Q: What does r2SCAN+rVV10 give for SnGeTeSe (Pmn21) (temperature: 300)?
A: The c-axis phonon thermal conductivity κph at T = 300 K (Boltzmann transport equation, r²SCAN meta-GGA) is 2.01 W/(m·K).

Task: estimate the r2SCAN result for chalcopyrite copper aluminum disulfide (I-42d) (temperature: 300).
Answer: c-axis phonon thermal conductivity κph at T = 300 K (Boltzmann transport equation, r²SCAN meta-GGA) 6.86 W/(m·K)